Calculated properties

Crystal, Case, Functional, Result
"first intermediate in silicon nitride etching by aqueous HCl, modeled as Si-N cleavage in the Si(NH2)2F-NHSiH3 cluster", "3 further explicit waters, etchant at 1 mol/L, its parts already together, associative path; at this point: adduct", B3LYP-D4/C-PCM, Si–N_LG distance (LG: leaving group) 1.721 angstrom; silicon–oxygen distance in the new bond 1.854 angstrom; angle between the newly formed bond and the leaving-group bond 90 °
fourth transition state in the aqueous cleavage of the Si-N bond of Si(NH2)3-NHSi(CH3)3 (a cluster model of SiCN) by HF2⁻, "3 further explicit waters, etchant at 1 mol/L, associative path; at this point: Si-N breaks", B3LYP-D4/C-PCM, Si–N_LG distance (LG: leaving group) 2.898 angstrom; imag. freq. (abs. value) 61 cm-1
TS3 for H3PO4-assisted Si–N hydrolysis of Si(NHSiH3)2(OH)-NHSiH3 (Si3N4 cluster model) in water, "3 further explicit waters, etchant at 1 mol/L, associative path; at this point: Si-O forms", B3LYP-D4/C-PCM, "Si–N_LG distance (LG: leaving group) 1.877 angstrom; imag. freq. (abs. value) 59 cm-1; Si···O distance for the bond being formed 2.853 angstrom; ∠(forming bond, bond to LG) 164 °"
gas-phase reaction SiCl3(CH2CH2CH3) + cyclo[NHSiH2NHSiH2] → SiCl2(CH2CH2CH3)(cyclo[NSiH2NHSiH2]) + HCl, second reactant: a molecular model of a silazane ring of two Si; surface modeled: silicon nitride, ωB97X-D3(BJ), "newly formed Si–N bond distance in product 1 1.68 angstrom; Mayer bond order of the new Si-N bond in the first product 1.22; first-product Hirshfeld net charge on the reaction-site Si 0.41 e; H-Cl distance (new bond, second product) 1.28 angstrom; Mayer bond order between the newly bonded H and Cl atoms in the second product 0.99"
third intermediate in the aqueous cleavage of the Si-N bond of SiF3-N(SiH3)2 (a cluster model of silicon nitride) by acid hydrolysis with H3O⁺, "3 further explicit waters, etchant at 1 mol/L, associative path; at this point: adduct", B3LYP-D4/C-PCM, Si–N_LG distance (LG: leaving group) 1.971 angstrom; silicon–oxygen distance in the new bond 1.660 angstrom; angle between the newly formed bond and the leaving-group bond 89 °
first transition state in the aqueous cleavage of the Si-N bond of Si(OH)3-NH2 (a cluster model of silicon nitride) by acid hydrolysis with H3O⁺, "3 further explicit waters, etchant at 1 mol/L, associative path; at this point: Si-O forms", B3LYP-D4/C-PCM, "Si–N_LG distance (LG: leaving group) 1.868 angstrom; imag. freq. (abs. value) 133 cm-1; Si···O distance for the bond being formed 2.343 angstrom; ∠(forming bond, bond to LG) 176 °"
the sixth transition state in the aqueous cleavage of the Si-N bond of Si(NH2)(OH)2-NH2 (a cluster model of silicon nitride) by OH⁻, "3 further explicit waters, etchant at 1 mol/L, associative path; at this point: Si-N breaks", B3LYP-D4/C-PCM, Si–N_LG distance (LG: leaving group) 2.343 angstrom; imag. freq. (abs. value) 169 cm-1
first intermediate in the aqueous cleavage of the Si-N bond of Si(NH2)2F-NHSiH3 (a cluster model of silicon nitride) by water, "3 further explicit waters, in pure water, associative path; at this point: adduct", B3LYP-D4/C-PCM, Si–N_LG distance (LG: leaving group) 1.732 angstrom; silicon–oxygen distance in the new bond 2.038 angstrom; angle between the newly formed bond and the leaving-group bond 87 °
the second intermediate in the aqueous cleavage of the Si-N bond of Si(OH)3-NHSi(OH)3 (a cluster model of silicon nitride) by OH⁻, "3 further explicit waters, etchant at 1 mol/L, associative path; at this point: adduct", B3LYP-D4/C-PCM, Si–N_LG distance (LG: leaving group) 2.080 angstrom
transition state of the gas-phase reaction HN(CH3)2 + SiH(OSiH3)3 → H2 + Si(OSiH3)3(N(CH3)2), singlet path; second reactant: a molecular model of a hydride; surface modeled: silica, ωB97X-D3(BJ), incipient Si–N bond distance 1.83 angstrom; Si–N Mayer bond order (forming bond) 0.80
first transition state in the aqueous cleavage of the Si-N bond of Si(OPO(OH)2)(OH)2-NHSiH3 (a cluster model of nitride in phosphoric acid) by HF2⁻, "3 further explicit waters, etchant at 1 mol/L, associative path; at this point: Si-F forms and H transfer", B3LYP-D4/C-PCM, "Si–N_LG distance (LG: leaving group) 1.704 angstrom; imag. freq. (abs. value) 136 cm-1; Si···F distance for the bond being formed 2.306 angstrom; ∠(forming bond, bond to LG) 81 °"
"first intermediate in silicon nitride etching by aqueous H3PO4, modeled as Si-N cleavage in the Si(NH2)2F-NH2 cluster", "3 further explicit waters, etchant at 1 mol/L, associative path; at this point: adduct", B3LYP-D4/C-PCM, Si–N_LG distance (LG: leaving group) 1.989 angstrom; silicon–oxygen distance in the new bond 1.706 angstrom; angle between the newly formed bond and the leaving-group bond 84 °
the first intermediate in the aqueous cleavage of the Si-N bond of Si(NH2)3-NHSi(OH)3 (a cluster model of silicon nitride) by H3PO4, "3 further explicit waters, etchant at 1 mol/L, associative path; at this point: adduct", B3LYP-D4/C-PCM, Si–N_LG distance (LG: leaving group) 1.736 angstrom; silicon–oxygen distance in the new bond 1.688 angstrom; angle between the newly formed bond and the leaving-group bond 115 °
the second transition state in the aqueous cleavage of the Si-N bond of Si(OH)3-N(CH3)2 (a cluster model of SiCN) by HF with H3O⁺, "3 further explicit waters, etchant at 1 mol/L, its parts already together, associative path; at this point: Si-N breaks and H transfer", B3LYP-D4/C-PCM, Si–N_LG distance (LG: leaving group) 2.877 angstrom; imag. freq. (abs. value) 112 cm-1
second intermediate for Si-N bond breaking in wet etching of silicon nitride by aqueous HF2⁻ (cluster model Si(OH)3-N(SiH3)2), "3 further explicit waters, etchant at 1 mol/L, associative path; at this point: adduct", B3LYP-D4/C-PCM, Si–N_LG distance (LG: leaving group) 2.056 angstrom; silicon–fluorine distance in the new bond 1.698 angstrom; angle between the newly formed bond and the leaving-group bond 174 °
gas-phase reaction Si(CH3)3(NHSi(CH3)3) + Si(NH2)(OSiH3)3 → Si(CH3)3(NHSi(OSiH3)3) + Si(CH3)3(NH2), second reactant: a molecular model of an amino group on oxide; surface modeled: silicon oxynitride, ωB97X-D3(BJ), "Si–N bond distance (reacting bond, first reactant) 1.73 angstrom; Mayer's bond order for the reacting silicon-nitrogen bond in the first-listed reactant 1.08; reaction-centre Si charge in the first reactant by Hirshfeld partitioning 0.42 e; H–N interatomic distance for the bond undergoing reaction in the second reactant 1.01 angstrom; Mayer bond order in reactant 2 of the H–N bond involved in the reaction 0.93"